{"compound": "alpha-quartz silicon dioxide", "system": "nearest-neighbor N_{O}–Ga_{Si} pair, charge +1, spin 1/2, about C1 symmetry, nucleus: O with 1 Si at 1.60 Å and 1 Ga at 1.77 Å, 2.67 Å from the atom with the most spin", "method": "HSE06", "oxygen-17 hyperfine interaction tensor eigenvalue closest to zero [MHz]": -4.71, "¹⁷O A-tensor eigenvalue of intermediate magnitude [MHz]": -5.22, "largest-magnitude principal value of the ¹⁷O hyperfine tensor [MHz]": -10.5, "A_iso^core(¹⁷O) [MHz]": 1.15}
{"compound": "o-hafnium dioxide", "space_group": "#29", "system": "O_{i}, charge +1, spin 1/2, about C1 symmetry, nucleus: O with 4 Hf at 2.13 to 2.30 Å, 2.54 Å from the atom with the most spin", "method": "HSE06", "remark": "this charge is never the stable one; the electron may be partly the host's own", "oxygen-17 hyperfine interaction tensor eigenvalue closest to zero [MHz]": -0.70, "¹⁷O A-tensor eigenvalue of intermediate magnitude [MHz]": -0.88, "largest-magnitude principal value of the ¹⁷O hyperfine tensor [MHz]": -9.22, "A_iso^core(¹⁷O) [MHz]": 2.04}